{"compound": "Ba3Fe3NbSi2O14", "space_group": "P321", "method": "r2SCAN+U", "Si 3p electron count per atom (filled states)": 0.9, "occupied Si 3p band centre relative to the VBM [eV]": -3.84, "O 2p electron count per atom (filled states)": 5.2, "occupied O 2p band centre relative to the VBM [eV]": -2.24}